First-principles data

crystal  space group  system  method  remark  result
orthorhombic Si$_{2}$Zr  Cmcm, no. 63  off-center N on the Si site, 4c Si position, closest atom Si at 2.39 Å  LAK + defect scattering theory  not checked against measurements  orientationally averaged specific residual resistivity (dilute limit) 31.1 μΩ cm per at.%
oxygen-vacancy–fluorine complex near the interface of an amorphous HfO$_{2}$ film on amorphous InGa$_{3}$Zn$_{2}$O$_{8}$  -  z = 1.0 Å into amorphous HfO$_{2}$, with z = 0 at interface 1  HISS  one site in one model; includes a wider rearrangement of the stack; a lower structure may be missing; not checked against measurements  passivation reaction energy referenced to F$_{2}$ molecules, with the Fermi level at mid-gap of amorphous InGa$_{3}$Zn$_{2}$O$_{8}$ (negative = exothermic) -2.33 eV; passivation energy relative to HF less 1/2 H$_{2}$, E$_{F}$ at midgap of amorphous InGa$_{3}$Zn$_{2}$O$_{8}$ (negative if exothermic) 0.71 eV
cubic rocksalt (B1) AlN with 8.33% lanthanum substitution on the cation sublattice  -  fully relaxed Al$_{44}$La$_{4}$N$_{48}$ supercell, one special quasi-random structure  DFT (r2SCAN)  the same calculation in r2SCAN+rVV10 missed its lab check  relative energy (wurtzite phase = 0) 522.7 meV per formula unit
interstitial B at the Σ11 (113)[1-10] symmetric tilt grain boundary in L12 Al3Sc  -  energetically preferred site, 1.11 nm² of boundary area per solute atom  DFT (r2SCAN)  -  r$_{min}$(B–Al) measured from the solute 2.18 angstrom; r$_{min}$(B–Sc) measured from the solute 2.72 angstrom; Bader charge of the boron solute -3.70 e; Voronoi cell volume of the B solute 10.8 Å^3
fourth intermediate in the aqueous cleavage of the Si-N bond of Si(NH2)2(OH)-NHSiH3 (a cluster model of silicon nitride) by HF with H3O⁺  -  3 further explicit waters, etchant at 1 mol/L, its parts already together, associative path; at this point: adduct  ωB97M-V/SMD//B3LYP-D4  -  Si(central)–N(leaving) Wiberg index 0.46; intrinsic atomic orbital partial charge on the central silicon atom 1.82 e; q$_{IAO}$(leaving N) -0.93 e; Wiberg bond order (WBO) of the new silicon–fluorine bond 0.50
polar orthorhombic (Pca21) HfO2 with Ce on 6.25% of the cation sites  -  (001) film at -3% biaxial strain, one quasi-random Hf30Ce2O64 cell, uniform polarization reversal with the polar and spacer layers swapping roles  r²SCAN+rVV10  -  mean anion shift relative to the cation sublattice 0.595 angstrom; effective anion charge averaged over the switching path -2.05 e
am-InGaZnO$_{4}$  -  O atom (of a hydroxyl; neighbours Ga at 1.96 Å (which has 5 O), Zn at 2.12 Å (4 O), In at 2.40 Å (5 O); H at 0.996 Å; 1.0 Å from the defect) at interstitial H (charge +1; as a hydroxyl; nearest metals Ga at 2.5 Å, Zn at 2.6 Å, Zn at 2.7 Å, In at 2.7 Å and Zn at 3.1 Å), broadened by 1 eV, energy scale aligned to the experimental peak of ZnO  r²SCAN with half a core hole  such values missed their lab check; a learned potential made the glass  O K-edge XANES onset energy at σ = 0.25 Mb 533.10 eV; centre of gravity of the oxygen K-edge X-ray absorption spectrum over 528–548 eV 540.19 eV; energy of the 1st of 3 peaks in the oxygen K-edge X-ray absorption spectrum 536.3 eV; O K-edge photoabsorption peak location (no. 2 of 3) 540.6 eV; energy position of peak 3 of 3 in the O K-edge absorption spectrum 546.9 eV
the gas-phase dissociative electron attachment e⁻ + SiMe3F → SiMe2F⁻ + CH3  -  -  B2GP-PLYP-D3(BJ)//ωB97X-D3(BJ)  not checked against measurements  0 K thermochemical threshold energy 2.90 eV
loss of one F atom from adsorbed SiHF$_{2}$ to the Co/Si-terminated CoSi(100) surface, leaving SiHF* and F*  -  -  rev-vdW-DF2  not checked against measurements  ΔE$_{r}$ (each adsorbed species calculated separately) 0.57 eV
HfO$_{2}$ + 9.38 at.% Pb (cation basis), orthorhombic Pbca, antipolar, with 4.69% of O sites empty to balance the dopant charge  -  fully relaxed Hf$_{29}$Pb$_{3}$O$_{61}$ supercell, one special quasi-random structure  DFT (LDA)  not checked against measurements  ΔE relative to the polar Pca2_1 phase -3.9 meV per formula unit
sapphire (Al$_{2}$O$_{3}$)  -  Ru interstitial (Ru$_{\mathrm{i}}$), at the global minimum of its migration energy profile  DFT (r2SCAN)  not checked against measurements  relaxation volume for q = +2, E$_{F}$ at the VBM 16.0 Å^3; ΔV$_{rel}$ (q = +2, E$_{F}$ = E$_{C}$) 31.9 Å^3
Si$_{4}$O$_{5}$N$_{2}$ film on the Si(001) substrate  -  Si atom (bonded to 1 H at 1.48 Å, 1 O at 1.76 Å and 2 Si at 2.30 to 2.39 Å; bonded to the added H; 1.8 Å into the Si from the interface) at interstitial H (charge +1; 0.9 Å into the Si from the interface) in a stack  r²SCAN ΔSCF on HSE06 geometries  atoms' shifts narrowly missed their lab check; one small model of the interface; the frozen core made Si's shifts 12% too large in test molecules  Si 2p CLS vs. the average BE inside defect-free Si 1.34 eV
thermal Ru ALD on the Ru(0001) surface with Ru(PhEt)(1,3-CHD) precursor followed by H$_{2}$O co-reactant  -  doses: 10 Pa for 2 s then 100 Pa for 10 s, with 5 s purges, PhEt: ethylbenzene, chd: 1,3-cyclohexadiene  a mean-field microkinetic model on optB88-vdW//rev-vdW-DF2 (worse than guessing on published processes)  this model missed its lab check; the model has no sink for the precursor's carbon, so any that stays limits growth; self-limited growth  net Ru atom uptake per ALD cycle at 400 °C 1.9 atoms/nm²
wurtzite ZnO  P63mc  F on O's site next to S on O's site, charge +1, atom: S with 4 Zn at 2.22 to 2.25 Å, part of the defect  DFT (r2SCAN)  -  net Bader charge on S in the ground state -0.97 e
OH-terminated amorphous HfO$_{2}$ (6.7 OH nm⁻²)  -  reaction O-H* + HfI4 → O-HfI3* + HI at a full inhibitor layer of butanethiol (bound by BuSH + OH* → C4H9S* + H2O; 3.3 per nm²), less one molecule per cell,, 1.19 nm² surface unit cell  HSE06-D3(BJ)//r²SCAN+rVV10  not checked against measurements; an unconfirmed saddle; one patch of a glass that a learned potential made  apparent barrier (transition state vs. separated reactants) -1.14 eV; E$_{a}$ from the adsorbed state 0.88 eV; inhibitor-induced shift in transition-state energy (inhibited minus uninhibited surface, each at its best site) 1.47 eV
amorphous silicon oxycarbide with 9% C and no H (modelled as Si42C10O64)  -  reaction Si-O + NH3 → Si-NH2 + H-O of one molecule with one Si-O bond, at the bond with the lowest transition state found  rev-vdW-DF2 on r²SCAN+rVV10 geometries  barely checked against measurements; the glass is a bond-switching model; probably about 0.2 eV too low, to judge by coupled cluster on molecules; includes the molecule's move from another atom, where it may react more easily  barrier to reaction from the molecule's energetically most favourable state beside the bond 0.87 eV
Ti–O bond-breaking reaction of Ti(OH)$_{3}$-OTi(OH)$_{3}$ (TiO$_{2}$ cluster model) in water with NH$_{2}$OH as the O-nucleophile  -  pathway other than the lowest located, new ligand first coordinates at the metal center, 3 additional waters treated explicitly, 1 molar etchant  ωB97M-V/C-PCM//B3LYP-D4  this method missed its lab check; the metal has fewer neighbors than in many solids, so may react far more easily than its film; the metal may hold too few waters; ωB97M-V's barriers on metals are below measured ones; forms with a further bridge, which can be much lower, were left out  Gibbs free energy barrier at 25 °C (largest rise from the reactants or any preceding minimum) 48.0 kJ/mol
amorphous oxide with a metal composition of In:Ga:Zn = 2:1:1  -  Zn atom (bonded to 4 O; 3.83 Å from the defect) at interstitial H (charge -1; as a hydroxyl; nearest metals In at 2.6 Å, In at 2.7 Å, Zn at 2.8 Å, Ga at 2.8 Å and Zn at 3.2 Å)  DFT (r2SCAN)  such values missed their lab check; a learned potential made the glass; it may ionize in a larger cell; metals trap two of the electrons, and in HSE06 such forms are almost never as stable as charge +1  QCC C_Q for Zn-67 24.2 MHz; electric field gradient asymmetry parameter 0.28
gas-phase reaction SiH3Me + HF → SiH2MeF + H2  -  -  PBE0-D3(BJ)  -  reaction enthalpy change, ΔH$_{rxn}$ (298 K) -113.2 kJ/mol; entropy of reaction, ΔS$_{rxn}$ (T = 298 K, P = 1 bar) -12 J/(mol K)
surface reaction HCl_ad → Cl_ad + H_ad on Rh(111) in the presence of 6.0 preadsorbed I per nm²  -  1.01 nm² surface supercell  RPBE//rev-vdW-DF2  any barrier to entering the layer is left out  E$_{a}$,app (from the gas-phase reactant) 0.45 eV
monoclinic ZrO2  P21/c  Si on Zr's site, charge -1, spin 1/2, about C1 symmetry, nucleus: O with 1 Si at 1.67 Å and 2 Zr at 2.12 to 2.20 Å, 1.67 Å from the atom with the most spin  DD-PBE0 on HSE06 geometries  -  ¹⁷O isotropic hyperfine coupling constant -50.3 MHz; ¹⁷O dipolar hyperfine coupling T (A∥ = a$_{iso}$ + 2T) -9.41 MHz; ¹⁷O quadrupolar coupling constant C$_{Q}$ -2.84 MHz; local spin population from Voronoi analysis 0.057 electrons
amorphous In-Ga-O with In:Ga = 3:1  -  Ga atom (bonded to 5 O at 1.92 to 2.10 Å), defect-free quenched configuration #4  HSE06 on r²SCAN geometries  such values missed their lab check; a learned potential made the glass  ⁷¹Ga quadrupole coupling C_Q (eQV_zz/h) 12.2 MHz
neon–lanthanum neutral-atom pair in isolation  -  lowest-energy electronic solution found, vs. two non-interacting atoms  scalar-relativistic PBE0  not checked against measurements  interatomic potential at 1.1 Å 57.44 eV; interatomic potential at 1.2 Å 39.01 eV; interatomic potential at 1.3 Å 27.09 eV; interatomic potential at 1.4 Å 18.95 eV; interatomic potential at 1.5 Å 13.22 eV; interatomic potential at 1.6 Å 9.148 eV
amorphous Si2N2O with 1.7 NH2, 3.4 OH and 3.4 NH per nm²  -  Cl atom (no bond to the surface; accepting 2 H bonds from N, accepting an H bond from O) of reacted HCl (split into Cl (with no bond to the surface) and H (on N)), surface coverage 0.85 nm⁻²  PBEsol ΔSCF on r²SCAN+rVV10 geometries  not checked against measurements; one small patch, and a learned potential made the glass; the surface is metastable, as it has a lower form; other products may be lower  Cl 2p3/2 core-level shift with respect to H-bound Cl in gaseous HCl -5.31 eV